DFT results

Task: estimate the DFT (r2SCAN) result for Si in dilute solid solution in rock-salt vanadium nitride (Fm-3m, cubic) (remark: it replaces V; with a chemical potential of -1.42 eV for the replaced atom).
Answer: solution energy relative to the elemental solute -0.09 eV